Task: estimate the one-shot HSE06 on r2SCAN+rVV10 orbitals and geometries result for an unsupported 6-cation-layer ZrO2 (110) slab cleaved from the tetragonal P42/nmc phase (indexed on a 3.6 × 3.6 × 5.2 Å cell, with 2 × (O replaced by 2 F) on each face per 26 Å² cell) (remark: not checked against measurements; it may have no barrier to the lower form; only metastable).
Answer: surface energy (mean of both faces, relative to the crystal and free HF and H2O at 0 K) -1.35 J/m2, energy relative to the bulk monoclinic (P21/c) phase and free HF and H2O at 0 K -276.4 meV per cation, energy change from the bare film (per O replaced by 2 F, taking up HF and giving off H2O, negative if favorable) -2.593 eV and change in ionisation energy from the bare film (from the bulk band edge, mean of both faces) 0.15 eV

Task: estimate the r2SCAN on r2SCAN+rVV10 geometries result for a free-standing HfO2 slab (parent phase: antipolar orthorhombic Pbca, orientation: (100), cation layers: 6) (indexed on a 10.0 × 5.2 × 5.0 Å cell, with 2 HF taken up on each face per 26 Å² cell) (remark: not checked against measurements).
Answer: surface energy (mean of both faces, relative to the crystal and free HF at 0 K) -0.93 J/m2, energy relative to the bulk monoclinic (P21/c) phase and free HF at 0 K -208.8 meV per cation, energy of the crystal that it was cut from relative to the bulk monoclinic (P21/c) phase 44.1 meV per cation and energy change from the bare film (per HF taken up, negative if favorable) -2.492 eV

Q: What does r2SCAN on r2SCAN+rVV10 geometries give for a freestanding (101)-oriented Hf0.5Zr0.5O2 thin film 8 cation layers thick, cut from the ferroelectric orthorhombic Pca2_1 phase (polar axis c, Hf and Zr in alternate planes, in-plane lattice relaxed, with areas as cut, with 1 × (OH⁻ added on the positive face and H⁺ added on the negative face) per 37 Å² cell) (remark: not checked against measurements)?
A: The surface energy (mean of both faces, relative to the crystal and free H2O at 0 K) is 1.19 J/m2, the energy relative to the bulk monoclinic (P21/c) phase and free H2O at 0 K is 395.4 meV per cation and the energy of the crystal that it was cut from relative to the bulk monoclinic (P21/c) phase is 54.6 meV per cation.